DFT results

SiS2 (silicon(IV) sulfide), two-dimensional (2D) nanosheet, two layers, parallel, S over S by r²SCAN+D3(BJ) -> electron affinity 5.03 eV
BaSrPb4 in P2/m, 1 + 1 superlattice by DFT (LDA) -> bulk modulus 37 GPa
NbSe2H in R3m, rhombohedral by rVV10 -> mean electron effective mass 0.63 m_e
PbZrO3 (lead(II) zirconate) in Amm2, orthorhombic by DFT (LDA) (remark: doubtful: it includes the strain energy of another functional's geometry) -> formation energy -2.79 eV/atom